Computed values

Formula	Space group	Functional	Result
Ag8Au2Zn	C2/m	r²SCAN	minimum Ag–Ag interatomic distance 2.83 angstrom; d_NN(Ag–Zn) 2.84 angstrom; d_NN(Ag–Au) 2.88 angstrom
MgCoGe	P4/nmm	r²SCAN	interband contribution to ε_2 at 3 eV 8.6; interband contribution to ε_2 at 5 eV 7.5
YbMg2Bi2	P-3m1	r2SCAN+rVV10	ε′(633 nm) 15; imaginary part of the dielectric constant at a wavelength of 633 nm 3.0
C8H15ClN4O3	P-1	r2SCAN+rVV10	electron density-of-states effective mass 8.0 m_0; 300 K effective density of conduction-band states N_C 5.7e+20 cm^-3; energy separation to the next conduction band 0.05 eV; hole eff. mass 10 m_0; m_dh* 8.2 m_0; valence-band effective DOS at room temperature 5.9e+20 cm^-3